Calculated properties

2H-MoTe$_{2}$ (P6$_{3}$/mmc, hexagonal), point defect Co$_{\mathrm{i}}$ by r2SCAN+rVV10 with HSE06 band edges (remark: a lower state may be missing) => zero phonon line (electron capture at charge +1) 0.80 eV, relaxation energy (electron capture at charge +1) 0.11 eV, mean phonon energy (electron capture at charge +1) 13 meV, lower bound on the Huang Rhys factor (electron capture at charge +1) 8.0, classical barrier to nonradiative capture (electron capture at charge +1) 1.15 eV, emission width at 300 K (electron capture at charge +1) 0.18 eV
Ga$_{3}$AlP$_{4}$ (P$\bar{4}$3m, cubic), point defect Mg$_{\mathrm{i}}$, an ordered alloy by r2SCAN with HSE06 band edges (remark: a lower state may be missing) => zero phonon line (hole capture at charge 0) 1.33 eV, relaxation energy (hole capture at charge 0) 0.79 eV, emission width at 300 K (hole capture at charge 0) 0.48 eV
LiNbO3-type LiTaO$_{3}$, point defect Nb$_{\mathrm{Li}}$ by DD-RSH-CAM => zero phonon line (hole capture at charge +3) 4.41 eV, relaxation energy (hole capture at charge +3) 1.31 eV, mean phonon energy (hole capture at charge +3) 76 meV, lower bound on the Huang Rhys factor (hole capture at charge +3) 17.4, classical barrier to nonradiative capture (hole capture at charge +3) 1.83 eV, emission peak if radiative (hole capture at charge +3) 3.10 eV
GaAl$_{3}$P$_{4}$ (P$\bar{4}$3m, cubic), point defect Pd$_{\mathrm{i}}$, an ordered alloy by DD-RSH-CAM (remark: a lower state may be missing; this method missed its lab check on levels) => zero phonon line (electron capture at charge +1) 2.20 eV, relaxation energy (electron capture at charge +1) 0.64 eV, emission peak if radiative (electron capture at charge +1) 1.56 eV, emission width at 300 K (electron capture at charge +1) 0.44 eV
Ge4SeS3 (P-1), Al on Ge's site, an ordered alloy, on the 2i site with 3 S neighbours at a mean 2.44 Å by DD-RSH-CAM (remark: a charge may not be stable; this method missed its lab check on levels) => zero phonon line (hole capture at charge -1) 0.81 eV, relaxation energy (hole capture at charge -1) 0.45 eV, mean phonon energy (hole capture at charge -1) 19 meV, lower bound on the Huang Rhys factor (hole capture at charge -1) 23.9, classical barrier to nonradiative capture (hole capture at charge -1) 0.07 eV
luzonite Ga$_{3}$AlAs$_{4}$, point defect Fe$_{\mathrm{i}}$, an ordered alloy by DD-RSH-CAM (remark: a lower state may be missing; a less sure level; this method missed its lab check on levels) => zero phonon line (electron capture at charge +2) 0.95 eV, relaxation energy (electron capture at charge +2) 0.33 eV, emission peak if radiative (electron capture at charge +2) 0.62 eV, emission width at 300 K (electron capture at charge +2) 0.31 eV
Mg$_{3}$CdTe$_{4}$ (P$\bar{4}$3m, cubic), point defect Sb$_{\mathrm{Cd}}$, an ordered alloy by HSE06 => zero phonon line (hole capture at charge 0) 1.69 eV, relaxation energy (hole capture at charge 0) 0.85 eV, mean phonon energy (hole capture at charge 0) 13 meV, lower bound on the Huang Rhys factor (hole capture at charge 0) 64.5, classical barrier to nonradiative capture (hole capture at charge 0) 0.21 eV, emission peak if radiative (hole capture at charge 0) 0.84 eV
Ge$_{4}$Se$_{3}$S (P$\bar{1}$, triclinic), point defect Ga$_{\mathrm{Ge}}$, an ordered alloy, on the 2i site with 1 S + 2 Se neighbours at a mean 2.53 Å by r2SCAN+rVV10 with HSE06 band edges (remark: a charge may not be stable; this method missed its lab check on levels) => zero phonon line (electron capture at charge 0) 0.98 eV
InAl3As4 (P-43m), Zr on In's site, an ordered alloy by r2SCAN with HSE06 band edges + a polaron self-interaction correction (remark: this method missed its lab check on levels) => zero phonon line (hole capture at charge 0) 1.41 eV, relaxation energy (hole capture at charge 0) 0.11 eV, emission width at 300 K (hole capture at charge 0) 0.18 eV
Zn$_{4}$SeS$_{3}$ (P$\bar{4}$3m, cubic), point defect Pb$_{\mathrm{Zn}}$, an ordered alloy by r2SCAN with HSE06 band edges => zero phonon line (electron capture at charge +1) 2.02 eV, relaxation energy (electron capture at charge +1) 0.37 eV, mean phonon energy (electron capture at charge +1) 31 meV, lower bound on the Huang Rhys factor (electron capture at charge +1) 11.9, classical barrier to nonradiative capture (electron capture at charge +1) 1.82 eV, emission width at 300 K (electron capture at charge +1) 0.35 eV
Al2SbAs (P-4m2), Pd on Al's site, an ordered alloy by DD-RSH-CAM => zero phonon line (hole capture at charge -1) 0.78 eV, relaxation energy (hole capture at charge -1) 0.22 eV, mean phonon energy (hole capture at charge -1) 23 meV, lower bound on the Huang Rhys factor (hole capture at charge -1) 9.5, classical barrier to nonradiative capture (hole capture at charge -1) 0.36 eV, emission peak if radiative (hole capture at charge -1) 0.56 eV
quartz-type GeO$_{2}$, point defect Ag$_{\mathrm{Ge}}$ by r2SCAN with HSE06 band edges => zero phonon line (electron capture at charge 0) 3.00 eV, relaxation energy (electron capture at charge 0) 0.84 eV, mean phonon energy (electron capture at charge 0) 65 meV, classical barrier to nonradiative capture (electron capture at charge 0) 1.38 eV, emission width at 300 K (electron capture at charge 0) 0.60 eV
HfZrO$_{4}$ (Cmmm, orthorhombic), point defect Mn$_{\mathrm{Zr}}$ by DD-RSH-CAM (remark: this method missed its lab check on levels) => zero phonon line (electron capture at charge -1) 3.55 eV, relaxation energy (electron capture at charge -1) 1.74 eV, mean phonon energy (electron capture at charge -1) 73 meV, lower bound on the Huang Rhys factor (electron capture at charge -1) 23.8, classical barrier to nonradiative capture (electron capture at charge -1) 0.47 eV, emission peak if radiative (electron capture at charge -1) 1.81 eV
InAlP$_{2}$ (P$\bar{4}$m2, tetragonal), point defect Bi$_{\mathrm{In}}$ by r2SCAN with HSE06 band edges => zero phonon line (electron capture at charge +1) 1.31 eV, relaxation energy (electron capture at charge +1) 0.16 eV, mean phonon energy (electron capture at charge +1) 40 meV, lower bound on the Huang Rhys factor (electron capture at charge +1) 4.0, classical barrier to nonradiative capture (electron capture at charge +1) 2.09 eV, emission width at 300 K (electron capture at charge +1) 0.23 eV
zinc-blende AlP (F$\bar{4}$3m, cubic), point defect Re$_{\mathrm{Al}}$ by r2SCAN with HSE06 band edges => zero phonon line (electron capture at charge +1) 1.25 eV, relaxation energy (electron capture at charge +1) 0.16 eV, mean phonon energy (electron capture at charge +1) 44 meV, lower bound on the Huang Rhys factor (electron capture at charge +1) 3.8, classical barrier to nonradiative capture (electron capture at charge +1) 1.79 eV, emission width at 300 K (electron capture at charge +1) 0.24 eV
zircon (ZrSiO$_{4}$), point defect Ga$_{\mathrm{Si}}$ by HSE06 (remark: not checked against measurements) => zero phonon line (electron capture at charge 0) 5.75 eV, relaxation energy (electron capture at charge 0) 1.33 eV, mean phonon energy (electron capture at charge 0) 56 meV, lower bound on the Huang Rhys factor (electron capture at charge 0) 23.8, classical barrier to nonradiative capture (electron capture at charge 0) 3.69 eV, emission peak if radiative (electron capture at charge 0) 4.43 eV